Simulation summary

single Bi atom adsorbed at an A-type, square-microfaceted step of Os(0001); r²SCAN+rVV10 (remark: this method missed its lab check on barriers); hopping barrier on the upper terrace 0.181 eV; hopping barrier along the step's foot 0.588 eV; barrier for descending the step by a hop, from its upper edge 0.158 eV; Ehrlich-Schwoebel barrier by a hop (descent saddle less terrace saddle) -0.055 eV
NbSi$_2$(10$\bar{1}$2) slab with one Rh atom substituted at the Nb site 4.1 Å below its Si-terminated surface; rev-vdW-DF2; height of Rh above the clean surface's top atoms -4.20 Å; displacement of Rh from the lattice site 0.09 Å; distance from Rh to the nearest Si 2.58 Å; Bader charge of Rh -0.68 e; largest displacement of a host atom 0.12 Å
the reaction Ru(EtCp)(dmpd)* → Ru(cyclo[C(CH2CH3)CCHCHCH])(dmpd)* + H* on Ru(10-15) precovered with 1.2 dmpd per nm², 1.69 nm² cell, dmpd: 2,4-dimethylpentadienyl; harmonic transition-state theory on r²SCAN+rVV10//rev-vdW-DF2 (remark: the same calculation in rev-vdW-DF2 missed its lab check on clean surfaces' barriers; may be too fast, as any rise to the separated fragments isn't counted); log10 of the forward rate constant in s⁻¹ (200 °C) 11.7; log10 of the forward rate constant in s⁻¹ (300 °C) 11.9; log10 of the forward rate constant in s⁻¹ (400 °C) 12.1; log10 of the reaction probability per collision from the gas (300 °C, if the layer doesn't block it) 0.0
a bilayer of SnSSe (S-Sn-Se from the bottom) on GaSe in AbbA CaB stacking, sites lettered from the bottom, anions in capitals, strained to a common lattice; optB86b-vdW (remark: not checked against measurements); valence band maximum relative to the vacuum above -5.634 eV; conduction band minimum relative to the vacuum above -5.310 eV
reaction HCOOH* → HCO* + OH* on Ir(211) precovered with 1.6 (MeCp) per nm², slab area 1.82 × 10⁻¹⁴ cm² per cell; RPBE//rev-vdW-DF2; activation barrier from the adsorbed reactant 0.53 eV; reverse activation barrier from the separately adsorbed products 1.34 eV
Si adatom on Al(110); RPBE (remark: the same calculation in r2SCAN+rVV10 missed its lab check on barriers); hopping diffusion barrier in the easiest direction 0.741 eV; hopping diffusion barrier in the second easiest direction 0.808 eV; barrier for exchange with a surface atom 0.813 eV
adsorbate-free Rh(111), band of the antisymmetric Mo-O stretch of O bonded to Mo and Rh (one mode per cell) at the reacting site after the step MoO2Cl2 → MoO2Cl* + Cl*, computational cell 1.0 nm² in area; r²SCAN+rVV10 (remark: not checked against measurements; the product may have lower forms); infrared intensity (per cell, field normal to the surface) 0.0 km/mol
amorphous In-Ga-Zn-O (In:Ga:Zn = 1:3:6), O atom (of those within 4 Å) whose 1s level changes most at an O vacancy (charge +2); HSE06 ΔSCF on r²SCAN geometries (remark: not checked against measurements; a learned potential made the glass; some sites aren't minima in HSE06; most sites include a lasting rearrangement of the glass); scatter (1σ) of the core-level O 1s binding-energy shift (over 37 sites) 0.56 eV
antipolar Pbca HfO$_2$ (010) slab in vacuum (6 cation layers), HF adsorbed on both surfaces at 2 per 50 Å² each, indexed to lattice parameters 10.0, 5.2 and 5.0 Å; r²SCAN+rVV10 (remark: not checked against measurements; sensitive to the arrangement of H; the k-mesh can miss a band edge); electron affinity (from the bulk band edge, mean of both faces) 2.94 eV
heavily doped GaSb (F-43m) with 3.12% substitution of Ga by Sn ([Sn] = 5.5×10²⁰ cm⁻³), non-SOC calculation, ordered array of charge-neutral dopants, undoped r2SCAN+rVV10 cell parameters; TASK on r²SCAN geometries (remark: not checked against measurements); energy of the conduction valley at L relative to the band edge (undoped host) 0.225 eV; change on doping in the energy of the conduction valley at L relative to the band edge -0.020 eV; energy of the conduction valley at 0.81 of the way from Γ to X relative to the band edge (undoped host) 0.684 eV; change on doping in the energy of the conduction valley at 0.81 of the way from Γ to X relative to the band edge -0.023 eV
the aqueous cleavage of the Si-O bond of SiF3-OSi(OH)3 (a cluster model of SiO2) by HF, no further explicit waters, etchant at 1 mol/L, associative path; ωB97M-V/SMD//B3LYP-D4 (remark: this method missed its lab check); gas-phase electronic part of the Gibbs energy barrier at 25 °C 67.7 kJ/mol; continuum solvation part of the Gibbs energy barrier at 25 °C 4.1 kJ/mol; zero-point part of the Gibbs energy barrier at 25 °C -1.0 kJ/mol; thermal enthalpy part of the Gibbs energy barrier at 25 °C -3.0 kJ/mol; entropic (-TΔS) part of the Gibbs energy barrier at 25 °C 34.0 kJ/mol
MoBr$_2$(a) → MoBr(a) + Br(a) on Si-terminated t-MoSi$_2$(112) predosed to a coverage of 12.1 O atoms/nm², slab area 1.24 × 10⁻¹⁴ cm² per cell; optB88-vdW//rev-vdW-DF2 (remark: the same calculation in rev-vdW-DF2 missed its lab check on clean surfaces' barriers; the surface itself rearranges; the layer rearranges into a higher form than its reference, and a lower one may exist; the layer has a lower arrangement that the search missed; the saddle has no imaginary mode on a rigid slab; may include a further rebuilding of the surface); reverse activation barrier from the separately adsorbed products 0.96 eV